compound & symmetry & theory & incompressibility [GPa] & experiment \\
\hline
monoclinic ZnFe7Si4O16 & Cm & r²SCAN+U & 139 & - \\
orthorhombic NiP2 & Pnma & r2SCAN meta-GGA & 123 & - \\
hexagonal MgCu & P63/mmc & r2SCAN meta-GGA & 80 & - \\
Ba4Zn2O & P4/mmm & r2SCAN meta-GGA & 27 & - \\
orthorhombic IrIn3 & Pnma & r2SCAN meta-GGA & 107 & - \\
Pt2Ga3 & P-3m1 & r2SCAN meta-GGA & 152 & - \\
orthorhombic OsIr & Pmma & r2SCAN meta-GGA & 406 & - \\
orthorhombic CdSnAs2 & Pbam & r²SCAN+rVV10 & 26 & - \\
orthorhombic CsSc7Ir4Pt4Al3Te2 & Pmmm & r2SCAN meta-GGA & 67 & - \\
orthorhombic Y3Ni13Ru2 & Cmmm & r2SCAN meta-GGA & 157 & - \\
cubic KTaO3 & Pm-3m & r2SCAN meta-GGA & 209 & bulk modulus = 235 GPa (cubic perovskite, adiabatic) \\
monoclinic Sr2C3 & C2/m & r2SCAN meta-GGA & 69 & - \\
monoclinic Zn2GaPN4 & Pc & r2SCAN meta-GGA & 197 & - \\
orthorhombic TlReO4 & Pbcn & r²SCAN+rVV10 & 25 & TlReO4 (phase not stated): bulk modulus = 26 GPa \\
monoclinic WMo2Te6 & Cm & r²SCAN+rVV10 & 39 & - \\
hexagonal Na2TaW5N8 & P-6m2 & r2SCAN meta-GGA & 249 & - \\